First-principles data

According to r2SCAN meta-GGA, cubic LaYPdCu (space group F-43m) has a ratio of absorption cross-section to particle volume for a small sphere suspended in water at wavelengths of 400 to 700 nm of 21 μm²/μm³ and a ratio of absorption cross-section to particle volume for a small sphere suspended in water at wavelengths of 700 to 1350 nm of 11 μm²/μm³.
According to r2SCAN meta-GGA, Tutton salt Cs2Zn(SO4)2·6H2O has a Zn quadrupolar coupling constant CQ (absolute value) of 8.42 MHz, a highest ν_NQR(Zn) of 2.35 MHz, an electric field gradient Vzz at S of -0.64 ×10²¹ V/m², an EFG asymmetry (S) of 0.88, a S quadrupolar coupling constant CQ (absolute value) of 1.07 MHz and a highest ν_NQR(S) of 0.601 MHz.
At the r2SCAN shifted to the HSE06 gap level, rhombohedral Cs3Ac3PuO8 (space group R-3m) shows a refractive index at 589 nm (E ⊥ c) of 1.86 and an index of refraction along c at a wavelength of 589 nm of 1.77.
According to r2SCAN meta-GGA, Th3Pd4 (space group R-3) has an E_f of -0.82 eV/atom.
According to r2SCAN meta-GGA, SrCu2Al (space group P63/mmc) has a nearest-neighbour bond length d(Cu–Al) of 2.48 angstrom and a nearest-neighbour bond length d(Sr–Cu) of 3.02 angstrom.
According to r2SCAN+rVV10 shifted to the HSE06 gap, trigonal Cs3KNa2Bi2 (space group P3m1) has a refractive index in the long-wavelength limit of 2.80, an electronic dielectric constant of 7.85, an index of refraction at 589 nm of 3.20, a Δn(λ → ∞) of 0.166, a birefringence Δn at 589 nm of 0.287 and an absorption threshold for vertical transitions at α = 1 μm⁻¹ of 0.82 eV.
According to r2SCAN meta-GGA, Y2RhAu (space group Amm2) has a ρλ figure of merit along the worst transport axis of 22.0 ×10⁻¹⁶ Ω m².
According to r2SCAN+rVV10, rhombohedral Bi8S3 (space group R-3m) has an average Bader charge of Bi of 0.35 e and an average Bader charge of S of -0.93 e.
At the HSE06 hybrid DFT level, rhombohedral KLiCa2Cl6 (space group R3) shows a calculated band gap of 7.02 eV.
At the r2SCAN meta-GGA level, tetragonal LaNi9Si4 (space group I4/mcm) shows a DOS at EF of 0.68 per eV per atom.
According to r2SCAN meta-GGA, tetragonal Ni3Cu (space group I4/mmm) has a real part of the dielectric function at 633 nm of -14 and an imaginary dielectric function ε2(633 nm) of 18.
According to r2SCAN meta-GGA, hexagonal TaNi6Zn (space group P-6m2) has a real part of the dielectric function at 633 nm of -2.8 and an imaginary dielectric function ε2(633 nm) of 31.
According to r2SCAN meta-GGA, rhombohedral KCd2Zn2P3 (space group R-3m) has an effective hole mass parallel to the ab plane of 0.41 m_e and a hole effective mass along the c axis of 36 m_e.
At the r2SCAN meta-GGA level, tetragonal Fe2MnAl (space group I4mm) shows a d ln μ/d ln V of the magnetic moment μ of 1.03 and a bulk modulus −V(∂P/∂V) of 114 GPa.
At the HSE06 hybrid DFT level, RbPdInF6 (space group C2) shows a calculated band gap of 3.59 eV.
According to r2SCAN+rVV10, trigonal CoThI (space group P-3m1) has a ħω_p of 1.23 eV, a root mean square (RMS) electron velocity on the Fermi surface of 2.63 ×10⁵ m/s, a ρλ of 90.6 ×10⁻¹⁶ Ω m², a smallest intraband plasma frequency of 0.28 eV, a maximum plasma energy ħω_p of 1.49 eV and a ρλ along the most favorable axis of 61.7 ×10⁻¹⁶ Ω m².